{"compound": "amorphous InGaZnO4 (cooled at 270 K/ps)", "system": "O atom (of a hydroxyl; neighbours Zn at 2.04 Å (which has 6 O), Zn at 2.06 Å (4 O), In at 2.24 Å (6 O); H at 0.975 Å; 0.98 Å from the defect) at interstitial H (charge +1; as a hydroxyl; nearest metals Zn at 2.4 Å, Zn at 2.5 Å, Ga at 2.6 Å, In at 2.8 Å and Zn at 2.8 Å)", "method": "HSE06 ΔSCF on r2SCAN geometries", "remark": "a learned potential made the glass; includes a lasting rearrangement of the glass; without the cell's charged background, about 0.2 eV higher per unit of positive charge", "XPS chemical shift ΔE_b of the O 1s level relative to its mean in the defect-free film [eV]": 1.72}